{"formula": "Si-N bond-breaking step for H-rich SiN_x:H or polysilazane (cluster model SiH3-NHSiH3) reacting with the HF/H3O⁺ pair in water", "case": "3 further explicit waters, etchant at 1 mol/L, its parts already together, associative path", "xc": "PBE0-D3(BJ)/SMD//B3LYP-D4", "remark": "this method missed its lab check; the change with temperature is unreliable; ωB97M-V's Si-N barriers are far below those from measured etch rates", "log10 of the Eyring rate per bond in s⁻¹ (80 °C, 1 mol/L of preassociated etchant)": 6.8}
{"formula": "acid hydrolysis of the Si–O bond in the low-k organosilicate cluster model Si(OSiH3)(CH3)2-OSiH3 by aqueous H3O⁺", "case": "3 further explicit waters, etchant at 1 mol/L, associative path", "xc": "PBE0-D3(BJ)/SMD//B3LYP-D4", "remark": "this method missed its lab check; the change with temperature is unreliable; probably too high, as the hydronium must stay beside the bond", "log10 of the Eyring rate per bond in s⁻¹ (80 °C, 1 mol/L of etchant)": -2.0, "log10 of the Eyring rate per bond in s⁻¹ (160 °C, 1 mol/L of etchant)": -0.9}